Computed values

## Hg3HfSe2Cl6 (P-3m1)
r²SCAN+rVV10 shifted to the HSE06 gap results
onset of direct absorption at 1 per μm: 4.30 eV
computed onset above band gap: 0.19 eV
onset of direct absorption at 10 per μm: 4.64 eV
direct absorption at 589 nm: 0.00 per μm
efficiency of an ideal solar cell 0.5 μm thick by direct absorption: 0.0 %

## K3Na2InO4 (P2_1/c, No. 14)
r²SCAN shifted to the HSE06 gap results
onset of direct absorption at 1 per μm: 3.63 eV
computed onset above band gap: 0.07 eV
onset of direct absorption at 10 per μm: 4.14 eV
direct absorption at 589 nm: 0.00 per μm
efficiency of an ideal solar cell 0.5 μm thick by direct absorption: 0.8 %

## C5H8N2S (Cmcm, No. 63)
r²SCAN+rVV10 shifted to the HSE06 gap results
onset of direct absorption at 1 per μm: 4.51 eV
computed onset above band gap: 0.38 eV
onset of direct absorption at 10 per μm: 4.69 eV
direct absorption at 589 nm: 0.00 per μm
efficiency of an ideal solar cell 0.5 μm thick by direct absorption: 0.0 %

## ZrPN3 (C2/c, No. 15)
r²SCAN shifted to the HSE06 gap results
onset of direct absorption at 1 per μm: 3.67 eV
computed onset above band gap: 0.50 eV
onset of direct absorption at 10 per μm: 3.96 eV
direct absorption at 589 nm: 0.00 per μm
efficiency of an ideal solar cell 0.5 μm thick by direct absorption: 0.6 %

## NiSO4 (P21/m)
r²SCAN+U+rVV10 shifted to the HSE06 gap results
onset of direct absorption at 1 per μm: 5.31 eV
computed onset above band gap: 0.17 eV
onset of direct absorption at 10 per μm: 5.46 eV
direct absorption at 589 nm: 0.00 per μm
efficiency of an ideal solar cell 0.5 μm thick by direct absorption: 0.0 %

## S2Cl2 (disulfur dichloride) (Fdd2, No. 43)
r²SCAN+rVV10 shifted to the HSE06 gap results
onset of direct absorption at 1 per μm: 3.82 eV
computed onset above band gap: 0.05 eV
onset of direct absorption at 10 per μm: 3.91 eV
direct absorption at 589 nm: 0.00 per μm
efficiency of an ideal solar cell 0.5 μm thick by direct absorption: 0.2 %

## NaCaTaS4 (P2_1/m, No. 11)
r²SCAN+rVV10 shifted to the HSE06 gap results
onset of direct absorption at 1 per μm: 3.59 eV
computed onset above band gap: 0.46 eV
onset of direct absorption at 10 per μm: 3.74 eV
direct absorption at 589 nm: 0.00 per μm
efficiency of an ideal solar cell 0.5 μm thick by direct absorption: 1.2 %

## InBF4 (Pnma)
r²SCAN shifted to the HSE06 gap results
onset of direct absorption at 1 per μm: 5.51 eV
computed onset above band gap: 0.15 eV
onset of direct absorption at 10 per μm: 5.64 eV
direct absorption at 589 nm: 0.00 per μm
efficiency of an ideal solar cell 0.5 μm thick by direct absorption: 0.0 %

## CsBe2VCl8 (R-3, No. 148)
r²SCAN+U+rVV10 shifted to the HSE06 gap results
onset of direct absorption at 1 per μm: 2.80 eV
computed onset above band gap: 0.07 eV
onset of direct absorption at 10 per μm: 4.41 eV
direct absorption at 589 nm: 0.00 per μm
efficiency of an ideal solar cell 0.5 μm thick by direct absorption: 6.5 %

## MnGa2O4 (manganese gallate) (C2/m, No. 12)
r²SCAN+U shifted to the HSE06 gap results
onset of direct absorption at 1 per μm: 3.99 eV
computed onset above band gap: 0.93 eV
onset of direct absorption at 10 per μm: 5.29 eV
direct absorption at 589 nm: 0.00 per μm
efficiency of an ideal solar cell 0.5 μm thick by direct absorption: 0.4 %

## Mg3(OH)2F4 (Pnnm)
r²SCAN shifted to the HSE06 gap results
onset of direct absorption at 1 per μm: 7.92 eV
computed onset above band gap: 0.06 eV
onset of direct absorption at 10 per μm: 9.03 eV
direct absorption at 589 nm: 0.00 per μm
efficiency of an ideal solar cell 0.5 μm thick by direct absorption: 0.0 %

## Bi2CdHfO6 (R3)
r²SCAN shifted to the HSE06 gap results
onset of direct absorption at 1 per μm: 4.32 eV
computed onset above band gap: 0.18 eV
onset of direct absorption at 10 per μm: 4.34 eV
direct absorption at 589 nm: 0.00 per μm
efficiency of an ideal solar cell 0.5 μm thick by direct absorption: 0.0 %

## C12H14N2O2S2 (P-1, No. 2)
r²SCAN+rVV10 shifted to the HSE06 gap results
onset of direct absorption at 1 per μm: 3.71 eV
computed onset above band gap: 0.01 eV
onset of direct absorption at 10 per μm: 3.75 eV
direct absorption at 589 nm: 0.00 per μm
efficiency of an ideal solar cell 0.5 μm thick by direct absorption: 0.5 %

## RbNTeO3F4 (P-1, No. 2)
r²SCAN shifted to the HSE06 gap results
onset of direct absorption at 1 per μm: 5.49 eV
computed onset above band gap: 0.07 eV
onset of direct absorption at 10 per μm: 6.23 eV
direct absorption at 589 nm: 0.00 per μm
efficiency of an ideal solar cell 0.5 μm thick by direct absorption: 0.0 %

## Li2BaNb2O7 (C2/m, No. 12)
r²SCAN shifted to the HSE06 gap results
onset of direct absorption at 1 per μm: 4.38 eV
computed onset above band gap: 1.11 eV
onset of direct absorption at 10 per μm: 4.52 eV
direct absorption at 589 nm: 0.00 per μm
efficiency of an ideal solar cell 0.5 μm thick by direct absorption: 0.1 %

## C18H14FNO2 (P-1, No. 2)
r²SCAN+rVV10 shifted to the HSE06 gap results
onset of direct absorption at 1 per μm: 3.59 eV
computed onset above band gap: 0.04 eV
onset of direct absorption at 10 per μm: 3.72 eV
direct absorption at 589 nm: 0.00 per μm
efficiency of an ideal solar cell 0.5 μm thick by direct absorption: 0.9 %

## quartz-type boron phosphate
r²SCAN shifted to the HSE06 gap results
onset of direct absorption at 1 per μm: 10.45 eV
computed onset above band gap: 1.10 eV
onset of direct absorption at 10 per μm: 10.74 eV
direct absorption at 589 nm: 0.00 per μm
efficiency of an ideal solar cell 0.5 μm thick by direct absorption: 0.0 %

## Tl2TaSCl5 (I4mm, No. 107)
r²SCAN+rVV10 shifted to the HSE06 gap results
onset of direct absorption at 1 per μm: 3.63 eV
computed onset above band gap: 0.72 eV
onset of direct absorption at 10 per μm: 3.82 eV
direct absorption at 589 nm: 0.00 per μm
efficiency of an ideal solar cell 0.5 μm thick by direct absorption: 0.7 %

## C2H10As2N2O4 (C2/c, No. 15)
r²SCAN+rVV10 shifted to the HSE06 gap results
onset of direct absorption at 1 per μm: 4.83 eV
computed onset above band gap: 0.06 eV
onset of direct absorption at 10 per μm: 5.57 eV
direct absorption at 589 nm: 0.00 per μm
efficiency of an ideal solar cell 0.5 μm thick by direct absorption: 0.0 %

## Cs2UOCl5 (I4mm, No. 107)
r²SCAN+U shifted to the HSE06 gap results
onset of direct absorption at 1 per μm: 4.48 eV
computed onset above band gap: 0.77 eV
onset of direct absorption at 10 per μm: 5.45 eV
direct absorption at 589 nm: 0.00 per μm
efficiency of an ideal solar cell 0.5 μm thick by direct absorption: 0.1 %

## CaCrSi2O6 (Pbca, No. 61)
r²SCAN+U shifted to the HSE06 gap results
onset of direct absorption at 1 per μm: 4.10 eV
computed onset above band gap: 0.11 eV
onset of direct absorption at 10 per μm: 6.84 eV
direct absorption at 589 nm: 0.00 per μm
efficiency of an ideal solar cell 0.5 μm thick by direct absorption: 0.0 %

## ZnFeP2O7 (P2_1/c, No. 14)
r²SCAN+U shifted to the HSE06 gap results
onset of direct absorption at 1 per μm: 4.36 eV
computed onset above band gap: 0.40 eV
onset of direct absorption at 10 per μm: 6.92 eV
direct absorption at 589 nm: 0.00 per μm
efficiency of an ideal solar cell 0.5 μm thick by direct absorption: 0.0 %

## Rb2SrThO4 (P2/m, No. 10)
r²SCAN shifted to the HSE06 gap results
onset of direct absorption at 1 per μm: 4.84 eV
computed onset above band gap: 0.34 eV
onset of direct absorption at 10 per μm: 5.70 eV
direct absorption at 589 nm: 0.00 per μm
efficiency of an ideal solar cell 0.5 μm thick by direct absorption: 0.0 %

## CaCd(OH)2Cl2 (P3m1, No. 156)
r²SCAN+rVV10 shifted to the HSE06 gap results
onset of direct absorption at 1 per μm: 5.09 eV
computed onset above band gap: 0.18 eV
onset of direct absorption at 10 per μm: 5.78 eV
direct absorption at 589 nm: 0.00 per μm
efficiency of an ideal solar cell 0.5 μm thick by direct absorption: 0.0 %